Simulation summary

When the bismuth platinum selenide BiPtSe (space group P213) is calculated with r2SCAN+rVV10, the mean atomic volume is 22.6 Å³ per atom. We ran PBEsol, from the optical spectrum on AlB2 (space group P6/mmm) (wavelength: 250, thickness: 10) and found that its Drude plasma frequency is 9.06 eV. When the zirconium iridium nitride Zr4Ir2N (space group Fd-3m) is calculated with r2SCAN meta-GGA, the square root of the Fermi-surface average of v_F² is 2.09 10⁵ m/s, the intraband plasma frequency for a-axis polarisation is 2.15 eV, the ħω_p,b is 2.15 eV and the c-axis plasma frequency is 2.15 eV. When the magnesium vanadium oxide Mg6VO8 (space group Fm-3m) is calculated with r2SCAN+U (remark: the magnetic order is undecided), the net magnetic moment μ is 0.07 μB per atom.